Ru(0001)-(2×2) with 0.25 ML of O in hcp sites, surface Ru atom (bonded to O and 9 Ru, and to 2 C and W of the adsorbate; 0.9 Å below the adsorbate-free surface's top heavy atom) beside reacted W(CO)6 (split into C5O5W (on Ru) and CO (on Ru)), at a coverage of 0.99/nm² by r2SCAN on r2SCAN+rVV10 geometries (remark: other products may be lower) -> Bader charge on Ru in the ground state 0.33 e, atoms-in-molecules (AIM) charge on Ru with the core vacancy present and its charge counted 0.01 e